First-principles data

| compound | space group | case | method | remark | transverse orbital magnetoresistance Δρ/ρ at Bλ = 100 T nm (averaged over three axes) [%] | transverse orbital magnetoresistance Δρ/ρ at Bλ = 1000 T nm (averaged over three axes) [%] | longitudinal orbital MR (three-axis average, field × mean free path = 100 T nm) [%] | longitudinal orbital MR (three-axis average, field × mean free path = 1000 T nm) [%] |
|---|---|---|---|---|---|---|---|---|
| Li4RhH5 | I4/mmm | r2SCAN structure | PBEsol + Boltzmann transport with a constant mean free path | not checked against measurements | 0.42 | 19 | 0.16 | 4.9 |
| La3Pd4Si4 | Immm | structure optimized with r2SCAN, axes chosen so that c > b > a | LAK + Boltzmann transport with a constant mean free path | not checked against measurements | 2.7 | 69 | 0.98 | 17 |
| ZrP2 | Pnma | r2SCAN-optimized geometry with lattice parameters b < a < c | r2SCAN with spin–orbit coupling + Boltzmann transport with a constant mean free path | not checked against measurements | 2.6 | 84 | 0.80 | 19 |
| BaPtSn3 | I4mm | r2SCAN-relaxed structure | LAK + Boltzmann transport with a constant mean free path | not checked against measurements | 1.9 | 48 | 0.98 | 16 |
| Ca2SnGe2 | P4/mbm | r2SCAN structure | PBEsol + Boltzmann transport with a constant mean free path | not checked against measurements | 1.8 | 41 | 0.60 | 14 |
| SrCd2Ga2 | I4/mmm | r2SCAN-relaxed structure | HSE06 + Boltzmann transport with a constant mean free path | not checked against measurements | 0.86 | 29 | 0.29 | 8.9 |
| LaRhSn | P-62m | r2SCAN structure | HSE06 + Boltzmann transport with a constant mean free path | not checked against measurements | 2.6 | 58 | 1.4 | 27 |
| Sc3OsC4 | Immm | structure optimized with r2SCAN, axes chosen so that c > b > a | r2SCAN with spin–orbit coupling + Boltzmann transport with a constant mean free path | not checked against measurements | 0.70 | 35 | 0.26 | 7.4 |
| Na2In | C2221 | relaxed using the r2SCAN functional, a the shortest axis and b the longest | r2SCAN + Boltzmann transport with a constant mean free path | not checked against measurements; its Fermi surface is small, so slight doping could change this greatly | 4.3 | 200 | 0.68 | 6.3 |
| LaAu | Cmcm | relaxed using the r2SCAN functional, a the shortest axis and b the longest | PBEsol + Boltzmann transport with a constant mean free path | not checked against measurements | 1.7 | 45 | 0.83 | 19 |
| InP3 | R-3m | r2SCAN-relaxed structure | r2SCAN with spin–orbit coupling + Boltzmann transport with a constant mean free path | not checked against measurements | 2.4 | 83 | 0.82 | 12 |
| Lu2Mo2C3 | C2/m | r2SCAN-optimized geometry with lattice parameters b < c < a | HSE06 + Boltzmann transport with a constant mean free path | not checked against measurements | 1.7 | 57 | 0.78 | 26 |
| La3Pd4 | R-3 | r2SCAN structure | LAK + Boltzmann transport with a constant mean free path | not checked against measurements | 3.7 | 94 | 2.0 | 39 |
| ThCr2Si2-type YIr2Si2 | - | r2SCAN-relaxed structure | LAK + Boltzmann transport with a constant mean free path | not checked against measurements | 0.42 | 16 | 0.25 | 11 |
| B2 TiOs | Pm-3m | r2SCAN structure | HSE06 + Boltzmann transport with a constant mean free path | not checked against measurements | 1.0 | 62 | 0.094 | 1.3 |
| InTaSe2 | P-6m2 | r2SCAN structure | HSE06 + Boltzmann transport with a constant mean free path | not checked against measurements; the lattice has imaginary phonons at 295 K in one or more functionals | 1.1 | 34 | 0.36 | 6.8 |
| CaCo2Si2 | I4/mmm | r2SCAN-relaxed structure | PBEsol + Boltzmann transport with a constant mean free path | not checked against measurements | 0.59 | 17 | 0.13 | 6.0 |
| SrCu2Ga | R-3m | r2SCAN-relaxed structure | HSE06 + Boltzmann transport with a constant mean free path | not checked against measurements | 1.5 | 36 | 1.0 | 18 |
| YNiAl | P-62m | r2SCAN-relaxed structure | HSE06 + Boltzmann transport with a constant mean free path | not checked against measurements | 1.9 | 50 | 0.93 | 21 |
| Nb6Zn7 | R-3m | r2SCAN-relaxed structure | r2SCAN + Boltzmann transport with a constant mean free path | not checked against measurements | 5.3 | 130 | 2.6 | 36 |
| LaPt2Si2 | P4/nmm | r2SCAN-relaxed structure | PBEsol + Boltzmann transport with a constant mean free path | not checked against measurements | 2.8 | 62 | 1.0 | 16 |
| Ta5Ge3B | P63/mcm | r2SCAN-relaxed structure | PBEsol + Boltzmann transport with a constant mean free path | not checked against measurements | 4.4 | 95 | 2.2 | 30 |
| tetragonal LaC2 | - | r2SCAN-relaxed structure | PBEsol + Boltzmann transport with a constant mean free path | not checked against measurements | 0.88 | 15 | 0.15 | 3.1 |
| TaSe3 | P21/m | r2SCAN structure, axes b < a < c | r2SCAN with spin–orbit coupling + Boltzmann transport with a constant mean free path | not checked against measurements; without dispersion, so weakly bound layers or chains may lie too far apart; its Fermi surface is small, so slight doping could change this greatly | 3.9 | 120 | 1.4 | 25 |